formula; system; theory; remark; result
isolated slab with 6 metal-atom layers built from bulk P21/c ZrO₂ in the (001) orientation; 2×1 cell, bare, doped with 2 Sm for Zr and 1 O vacancy per 54 Å² cell, dopants in the second cation layer; LDA on r2SCAN+rVV10 geometries; "not checked against measurements; includes a lasting rearrangement of the host"; "E_sol, Sm from bixbyite Sm₂O₃, monoclinic ZrO₂ given off -0.271 eV per Sm; dopant-induced shift in the vacuum-level step ΔE_vac (dopant side minus far side) -0.47 eV"
a free-standing (-111) film of 6 cation layers cut from monoclinic (P21/c) Hf0.5Zr0.5O2; Hf and Zr in alternate planes, bare, doped with 2 Sm for Hf and 1 O vacancy per 44 Å² cell, dopants in the second cation layer; PBEsol on r2SCAN+rVV10 geometries; "not checked against measurements; includes a move of the O vacancy to the surface"; "E_sol, Sm from bixbyite Sm₂O₃, monoclinic HfO₂ given off 0.240 eV per Sm; dopant-induced shift in the vacuum-level step ΔE_vac (dopant side minus far side) -0.24 eV"